1. GeN4SiZn2 (space group #4): derived from AMSET without the carriers' screening of phonons (r2SCAN's bands fitted to HSE06's, with spin-orbit coupling), and from the phonons' Boltzmann equation (r2SCAN) ZT_max (n-type, T = 600 K, κph scaled from 300 K) 0.0089
2. CuS2Tb (space group #14): r2SCAN meta-GGA enthalpy of formation -1.6 eV per atom
3. Mo2CoBe3 (space group P63/mmc): r2SCAN meta-GGA enthalpy of formation -0.3 eV per atom
4. ErZnIn (space group P63/mmc): r2SCAN meta-GGA B0 74 GPa
5. HT-clinoenstatite MgO3Si: an optimally tuned hybrid (PBE-based) calculated Eg,dir − Eg,fund (OT hybrid functional) 0.15 eV, tuned amount of Fock exchange in the short range 37.4 %, Wannier function spread (tuning orbital) 0.83 Å²
6. Pb3Ti2O7 (space group I4/mmm): r2SCAN meta-GGA enthalpy of formation -2.3 eV per atom
7. AlBaFO4Sr2 (space group #140): strained cells' stresses (r2SCAN) longitudinal elastic constant cl (input to AMSET) 181 GPa
8. La4Al3O10 (space group I4/mmm), (001) surface: DFT (PBEsol) WF 2.6 eV